DFT results

| Formula | Space group | System | Functional | Remark | Result |
|---|---|---|---|---|---|
| Fe4Ni5 | I4/mmm | - | EAM (force field) | - | single-crystal elastic constant C44 107.9 GPa; Poisson's ratio ν_H in the Hill approximation 0.324; polycrystalline longitudinal sound velocity 5.101 km/s; S-wave velocity of the polycrystalline material 2.604 km/s; Debye temperature from elastic wave velocities 387.7 K |
| rocksalt MnSe | - | - | MGGAC | not the ground state | magnetization M 2.50 μB per atom |
| InAlN2 | R-3m, no. 166 | under an applied pressure of 7.5 GPa | DFT (r2SCAN) | - | V/N 10.1 A^3/atom |
| Ti2Mo2Se5Te3 | P3m1, no. 156 | +3% biaxial strain parallel to (0001) | rVV10 | - | lowest optical-branch frequency at the BZ center (negative for an imaginary mode) 11.79 cm-1 |